SmP3O9 (C2221, #20) by r²SCAN => mean Sm Bader volume 15.0 Å³, mean P Bader volume 2.8 Å³, mean O Bader volume 16.1 Å³
orthorhombic ScTi$_2$NiIr$_2$Al$_3$ (Amm2, #38) by r²SCAN => mean Sc Bader volume 10.1 Å³, mean Ti Bader volume 9.9 Å³, mean Ni Bader volume 24.8 Å³, mean Ir Bader volume 28.1 Å³, mean Al Bader volume 8.8 Å³
orthorhombic Li(N$_2$H$_4$)$_2$(BH$_4$) (Pca2$_1$, #29) by r²SCAN+rVV10 => mean Li Bader volume 3.3 Å³, mean B Bader volume 4.0 Å³, mean N Bader volume 14.1 Å³, mean H Bader volume 6.1 Å³
rhombohedral ordered La$_2$AgGa$_{0.5}$Al$_{0.5}$ (R$\bar{3}$m, #166) by r²SCAN => mean La Bader volume 25.3 Å³, mean Ag Bader volume 29.1 Å³, mean Ga Bader volume 32.0 Å³, mean Al Bader volume 31.8 Å³
TlAg2RhF8 (P2/m) by r²SCAN => mean Tl Bader volume 16.9 Å³, mean Ag Bader volume 19.3 Å³, mean Rh Bader volume 12.1 Å³, mean F Bader volume 14.4 Å³
Cs2SiSeS2 (C2/m) by r²SCAN+rVV10 => mean Cs Bader volume 39.1 Å³, mean Si Bader volume 6.8 Å³, mean Se Bader volume 43.7 Å³, mean S Bader volume 36.3 Å³
tetragonal ordered Hf$_{0.5}$Ti$_{0.5}$Pd$_7$ (P4/mmm, #123) by r²SCAN => mean Hf Bader volume 11.9 Å³, mean Ti Bader volume 9.5 Å³, mean Pd Bader volume 15.8 Å³
rhombohedral KPtF$_6$ (potassium platinum fluoride) (R$\bar{3}$, #148) by r²SCAN => mean K Bader volume 19.0 Å³, mean Pt Bader volume 11.1 Å³, mean F Bader volume 14.1 Å³
tetragonal La$_2$Sc$_2$Si$_2$O (I4/mmm, #139) by r²SCAN => mean La Bader volume 25.6 Å³, mean Sc Bader volume 11.0 Å³, mean Si Bader volume 32.9 Å³, mean O Bader volume 12.4 Å³
trigonal KCaPrCl$_6$ (potassium calcium praseodymium chloride) (P$\bar{3}$1c, #163) by r²SCAN+rVV10 => mean K Bader volume 21.9 Å³, mean Ca Bader volume 13.1 Å³, mean Pr Bader volume 19.5 Å³, mean Cl Bader volume 37.2 Å³
rhombohedral Pb$_4$SnTeS$_4$ (R3m, #160) by r²SCAN+rVV10 => mean Pb Bader volume 24.9 Å³, mean Sn Bader volume 23.4 Å³, mean Te Bader volume 37.1 Å³, mean S Bader volume 28.1 Å³
Zn2Ni3O8 (P63mc) by r²SCAN+U => mean Zn Bader volume 9.2 Å³, mean Ni Bader volume 6.8 Å³, mean O Bader volume 10.9 Å³
ScTi2ZnN (P4/mmm) by r²SCAN => mean Sc Bader volume 10.8 Å³, mean Ti Bader volume 12.3 Å³, mean Zn Bader volume 25.5 Å³, mean N Bader volume 12.4 Å³
orthorhombic RhPt$_6$Ga intermetallic (Fmmm, #69) by r²SCAN => mean Rh Bader volume 13.8 Å³, mean Pt Bader volume 15.9 Å³, mean Ga Bader volume 10.4 Å³
Cu15Nb2V3Se20 (P-42m) by r²SCAN => mean Cu Bader volume 14.7 Å³, mean Nb Bader volume 13.9 Å³, mean V Bader volume 10.2 Å³, mean Se Bader volume 30.3 Å³
C8H7NO2S (P21/c) by r²SCAN+rVV10 => mean C Bader volume 11.1 Å³, mean H Bader volume 6.4 Å³, mean O Bader volume 18.3 Å³, mean N Bader volume 21.7 Å³, mean S Bader volume 6.5 Å³